First-principles data

When Sc2Zn [I4/mmm] is calculated with PET-OMAD-S (machine-learned potential), the lowest Γ-point phonon frequency excluding acoustic modes (imaginary reported as negative) is 174.1 cm-1.